Calculated properties

Al(CH3)ClF adsorbed on Al/Ir-terminated IrAl(110) by rev-vdW-DF2 → shortest interfacial Al–Ir bond, adsorbate Al to surface Ir 2.48 angstrom, shortest aluminum-aluminum bond from adsorbate to surface 2.86 angstrom, shortest interfacial Cl–Ir bond, adsorbate Cl to surface Ir 2.54 angstrom, shortest interfacial F–Al bond, adsorbate F to surface Al 1.88 angstrom, length of the Al–C bond in the adsorbed state 1.95 angstrom, length of the C–H bond in the adsorbed state 1.10 angstrom
Al(N(CH3)3) adsorbed on Ir(111) by rev-vdW-DF2 → shortest interfacial Al–Ir bond, adsorbate Al to surface Ir 2.41 angstrom, length of the Al–N bond in the adsorbed state 1.99 angstrom, length of the C–N bond in the adsorbed state 1.49 angstrom